LiZrRuP (space group F-43m) / PBEsol / compression modulus 166 GPa
LaSn2Sb (space group P4/mmm, tetragonal) / vdW-DF-C09 / DOS near E_F (about ±0.2 eV) 0.576 states/eV per atom
2H-SiC (space group P63mc), started as wurtzite / LDA / relative energy E_rel (reference: P63mc structure) 3.52 meV/atom
Rb2VF4 (space group I4/mmm), +0.5% biaxial strain in the (001) plane / LDA / net spin moment 0.00 μB/atom
ZrZnIn2 (space group P4/mmm, tetragonal) / r2SCAN / DOS near E_F (about ±0.4 eV) 0.265 states/eV per atom / highest Γ-point phonon frequency of the simulation cell 231.4 cm⁻¹
LaYNi8Ge2 (space group Immm) / optB88-vdW / DOS near E_F (about ±0.4 eV) 0.654 states/eV per atom
cubic Laves phase TiCr2, biaxial ε_∥ = -1.5%, (001) plane / MACE-MPA-0 (machine-learned potential) / lowest ω_opt(Γ) (< 0 if imaginary) 177.4 cm⁻¹
LaOH (space group R-3m), on the lattice of AcOH / RS-DDH / calculated energy band gap 4.74 eV
HfTeF2 (space group R3m, rhombohedral) / rev-vdW-DF2 / harmonic mean of the directional hole effective masses 0.317 m_e
Sn7S2Se2Te3 (space group C2/m, monoclinic) / PBEsol (remark: without LO-TO splitting) / highest-frequency Γ mode without LO–TO splitting 178 cm⁻¹
MgBe2SeS2 (space group Cc, monoclinic), uniaxial strain ε = +2.4% along [001] / CHGNet 0.3.0+D3(BJ) (machine-learned potential) / V/N 17.3 A^3/atom
ZrGe2O6 (space group P-31m, trigonal), sheared by +4.5% between the [11-20] and [0001] axes / mTASK / calculated minimum direct energy gap 5.243 eV